DFT results

At the DLPNO-CCSD(T)/CBS//B3LYP-D4 plus ωB97M-V/SMD solvation level, rupture of the Si–O bond of Si(OH)2F-OSiH3 (a molecular model of SiO2) by F⁻-assisted water attack in aqueous medium (3 further explicit waters, etchant at 1 mol/L, associative path) (remark: this method missed its lab check) shows a Gibbs energy of activation at 25 °C taken as the largest increase from the reactants or any preceding minimum of 46.4 kJ mol⁻¹ and a log10(k_Eyring/s⁻¹) per bond at 25 °C with 1 mol/L etchant of 4.7.
According to harmonic transition-state theory on RPBE//rev-vdW-DF2, the reaction SiHOC(CH3)(CHC(CH3)(O))* → acac* + SiH* on Si-terminated MnP-type RhSi(011) (axes b < a < c) (acac: acetylacetonate) has a log10 k_fwd (s⁻¹) at 200 °C of 1.9, a log10 k_fwd (s⁻¹) at 300 °C of 4.1, a log10 k_fwd (s⁻¹) at 400 °C of 5.6 and a log10(k_rev/s⁻¹) at 300 °C, per site at unit coverages of 12.9.